Computed values

[LDA] monoclinic KReO4 (potassium tetraoxorhenate(VII)) [C2/c], H(i)×, 24-atom host supercell (remark: doubtful: the result may have an error that comes from the set-up or the analysis): largest single-site spin moment (m_max) = 0.255 μ_B
[r2SCAN] wurtzite boron monophosphide, H(i)×, 72-atom host supercell: largest single-site spin moment (m_max) = 0.184 μ_B
[r2SCAN+D4] cubic GdLi [Pm-3m], (110)-oriented surface, film thickness 5.2 Å: largest single-site spin moment (m_max) = 7.336 μ_B
[PBE] rhombohedral CoNiTi2O6 [R3]: largest single-site spin moment (m_max) = 2.420 μ_B